low-density amorphous structure of InGaZnO$_4$ at 4.75 grams per cubic centimetre, O atom (bonded to 3 In; 2.70 Å from the defect) at interstitial H (charge +1; as a hydroxyl; nearest metals In at 2.6 Å, In at 2.6 Å, Zn at 2.8 Å, In at 2.8 Å and Zn at 3.0 Å) | r²SCAN (remark: such values missed their lab check; a learned potential made the glass) | C_Q (e²qQ/h) of ¹⁷O: 4.18 MHz | asymmetry parameter η of the electric field gradient tensor: 0.62